DFT results

crystal  space group  system  method  calculated electronic band gap [eV]
CuNi3Ti2 (11-20)  P-3m1  8.3 Å thick film  DFT-HSE06  0.0
ZnAgZr4 (110)  P4/mmm  9.2 Å thick film  DFT-r2SCAN  0.0
BiCo3La3 (0001)  P6_3/m  10.6 Å thick film  DFT-PBEsol  0.0
W4VTa (110)  P4/mmm  4.4 Å thick film  DFT-HSE06  0.0